Simulation summary

Hf₂NPd [Cmcm]
functional: MACE-MPA-0 (machine-learned potential)
G_VRH: 38.35 GPa
modulus of elasticity (Hill average): 107.1 GPa
Poisson's ratio νH in the Hill approximation: 0.397
longitudinal wave velocity of the polycrystalline aggregate: 4.105 km s⁻¹
isotropic aggregate VS: 1.698 km s⁻¹
θD from the mean sound velocity: 232.4 K

GePd₂SiTi₂ [Pmc2₁]
functional: GGA-PBEsol
G_VRH: 86.16 GPa
modulus of elasticity (Hill average): 222.1 GPa
Poisson's ratio νH in the Hill approximation: 0.289
longitudinal wave velocity of the polycrystalline aggregate: 6.156 km s⁻¹
isotropic aggregate VS: 3.356 km s⁻¹
θD from the mean sound velocity: 453.8 K

TiCoAgAl [I-4m2]
functional: EAM (force field)
remark: doubtful: the cell is unstable against strain in DFT
G_VRH: 42.01 GPa
modulus of elasticity (Hill average): 112.5 GPa
elastic stiffness coefficient c11: 153.3 GPa
elastic stiffness coefficient c12: 103.1 GPa
elastic stiffness coefficient c13: 100.8 GPa
elastic stiffness coefficient c33: 138.8 GPa

Ba₂CaNb₃O₉ [P3̄m1]
functional: MACE-MPA-0 (machine-learned potential)
G_VRH: 66.13 GPa
modulus of elasticity (Hill average): 175.0 GPa
elastic stiffness coefficient c11: 253.2 GPa
elastic stiffness coefficient c12: 111.1 GPa
elastic stiffness coefficient c13: 130.1 GPa
elastic stiffness coefficient c33: 231.9 GPa